Mg2NiAg (P4/mmm), (110) surface, 19.5 Å film; PET-OMat-S (machine-learned potential); specific surface energy: 1.00 J/m²
WNi2(110) surface (Immm, No. 71), 4.2 Å thick film; HISS (remark: doubtful: it includes the strain energy of another functional's geometry); specific surface energy: 2.68 J/m²
Ba3SnCl2(010) surface (Immm, No. 71), 9.9 Å thick film; r2SCAN; specific surface energy: 0.35 J/m²
RaAs2O6(10-11) surface (P-31m, No. 162), 10.4 Å thick film; r2SCAN+D3(BJ)-ATM; specific surface energy: 0.67 J/m²
YRuRhSn(110) surface (F-43m, No. 216), 4.6 Å thick film; LDA (remark: doubtful: it includes the strain energy of another functional's geometry); specific surface energy: 1.59 J/m²
HfTiBi(010) surface (Pnma, No. 62), 7.6 Å thick film; PET-OMAD-S (machine-learned potential); specific surface energy: 1.54 J/m²
NaLuO2(10-10) surface (R-3m, No. 166), 4.8 Å thick film; PBEsol; specific surface energy: 1.89 J/m²
Ca2Mg2Cu (R-3m), (11-20) surface, 7.8 Å film; HSE06 (remark: doubtful: it includes the strain energy of another functional's geometry); specific surface energy: 0.66 J/m²
Hf4MoGe3(101) surface (I4/mcm, No. 140), 4.7 Å thick film; HSE06 (remark: doubtful: it includes the strain energy of another functional's geometry); specific surface energy: 1.87 J/m²
Sn4S5(001) surface (I4/m, No. 87), 8.3 Å thick film; PET-OMAD-S (machine-learned potential); specific surface energy: 0.29 J/m²
Ti5As2S (Pbam), (100) surface, 10.2 Å film; r2SCAN+rVV10 (remark: doubtful: it includes the strain energy of another functional's geometry); specific surface energy: 2.18 J/m²
HfTiNi2Si2(100) surface (Pmn21, No. 31), 7.4 Å thick film; PBEsol; specific surface energy: 2.75 J/m²
CuGe2P3(100) surface (Imm2, No. 44), 7.6 Å thick film; MS1 (remark: doubtful: it includes the strain energy of another functional's geometry); specific surface energy: 0.79 J/m²
RuIrCu(101) surface (P4/nmm, No. 129), 10.4 Å thick film; r2SCAN; specific surface energy: 2.68 J/m²
LaO2(100) surface (P-1, No. 2), 8.8 Å thick film; SevenNet-l3i5 (machine-learned potential); specific surface energy: 0.55 J/m²
Pd2CuIn4(10-11) surface (R-3m, No. 166), 10.9 Å thick film; PBEsol; specific surface energy: 0.81 J/m²
ordered AlAs0.6Sb0.4(010) surface (Imm2, No. 44), 10.4 Å thick film; HSE06; specific surface energy: 0.65 J/m²
Sc3NiZn2(110) surface (P4/mmm, No. 123), 6.8 Å thick film; BEEF-vdW (remark: doubtful: it includes the strain energy of another functional's geometry); specific surface energy: 1.35 J/m²
Au2Zn3(100) surface (Fdd2, No. 43), 4.6 Å thick film; HSE06 (remark: doubtful: it includes the strain energy of another functional's geometry); specific surface energy: 0.67 J/m²
MgCd2Zn2S5(010) surface (Cm, No. 8), 5.9 Å thick film; HISS+SOC (remark: doubtful: it includes the strain energy of another functional's geometry); specific surface energy: 0.54 J/m²
Ca2AuN(110) surface (Cmcm, No. 63), 10.3 Å thick film; LDA (remark: doubtful: it includes the strain energy of another functional's geometry); specific surface energy: 1.16 J/m²
YAuBi2 (P4/nmm), (101) surface, 8.3 Å film; HSEsol (remark: doubtful: it includes the strain energy of another functional's geometry); specific surface energy: 0.71 J/m²
ordered GeS0.5Te0.5(010) surface (P21/m, No. 11), 8.0 Å thick film; HISS (remark: doubtful: it includes the strain energy of another functional's geometry); specific surface energy: 0.16 J/m²
Hf2VCN2(11-20) surface (P3m1, No. 156), 9.4 Å thick film; SG4 (remark: doubtful: it includes the strain energy of another functional's geometry); specific surface energy: 3.06 J/m²
Mn2ZrWO8(010) surface (Cmmm, No. 65), 3.5 Å thick film; PBEsol+SOC (remark: not the ground state; doubtful: it includes the strain energy of another functional's geometry); specific surface energy: 0.46 J/m²
SnAu(110) surface (Pm-3m, No. 221), 14.8 Å thick film; PBEsol+D3(BJ) (remark: doubtful: it includes the strain energy of another functional's geometry); specific surface energy: 1.17 J/m²
Al2B2P3As(11-20) surface (P3m1, No. 156), 7.0 Å thick film; HSE06; specific surface energy: 0.38 J/m²
ordered Cd0.8Hg0.2Se(100) surface (I-4m2, No. 119), 6.5 Å thick film; r2SCAN; specific surface energy: 0.35 J/m²
In5N2P3(010) surface (Cm, No. 8), 5.8 Å thick film; PBEsol; specific surface energy: 0.82 J/m²
Zr2ZnN(11-20) surface (R-3m, No. 166), 4.9 Å thick film; HISS+SOC (remark: doubtful: it includes the strain energy of another functional's geometry); specific surface energy: 1.99 J/m²
La6ZnBi2(10-10) surface (P-62m, No. 189), 22.4 Å thick film; PET-OMat-S (machine-learned potential); specific surface energy: 0.62 J/m²
TaCo3(100) surface (I4/mmm, No. 139), 3.6 Å thick film; HSE06 (remark: doubtful: it includes the strain energy of another functional's geometry); specific surface energy: 2.00 J/m²